DFT results

At the DFT-PBEsol level, a (010) slab of Ti2CN [No. 12] (6.0 Å thin film) shows a computed energy band gap of 0.0 eV.

According to PET-OMat-S+D3(BJ) (machine-learned potential), ordered In0.2Ga0.8P [No. 82] has a cell volume per atom of 21 Å3/atom.